Simulation summary

We ran r²SCAN+rVV10 on monoclinic (P21/c) Hf0.75Zr0.25O2 with Ca on 6.25% of the cation sites and compensating vacancies on 3.12% of the O sites (stress-free, one quasi-random Hf23Zr7Ca2O62 cell) and found that its mean Born effective charge of Ca is 2.54 e, its mean Born effective charge of Hf is 5.10 e, its mean Born effective charge of Zr is 5.16 e and its mean Born effective charge of O is -2.56 e.